First-principles data

Within DFT (r2SCAN), CuNi4O8 (space group Cm, no. 8) is found to have a maximum local magnetic moment of 1.50 μ_B, a saturation magnetic polarisation J_s of 0.00 T and an energy advantage of parallel spin alignment over the best alternative arrangement of -48 meV per magnetic atom.
Within hybrid DFT (HSE06), cubic cadmium fluoride is found to have a computed band gap of 5.26 eV. In the lab, it shows a band gap of 8.0 eV (cubic fluorite).
double perovskite Sr2ScSbO6 (space group P21/c, no. 14) was studied in DFT (r2SCAN), where its total magnetic moment per atom equals 0.00 Bohr magnetons per atom.
Within r2SCAN+U, CrReO3F3 (space group P1, no. 1) is found to have a total magnetic moment per atom of 0.00 Bohr magnetons per atom.
K2LiCuH6 (space group Fm-3m, no. 225) was studied in DFT (r2SCAN), where its H s component of N(E_F) equals 0.170 per eV per atom of any kind.
Within DFT (r2SCAN), K3AgO2 (space group Ibam, no. 72) is found to have an E_f of -1.05 eV/atom.
Mn2TeO6 (space group P312) was studied in r2SCAN+U, where its signed distance to the hull of all other phases (positive above) equals -46 meV atom⁻¹.
Within hybrid DFT (HSE06), Na2YCuSe3 (space group P21/m, no. 11) is found to have a computed band gap of 1.76 eV.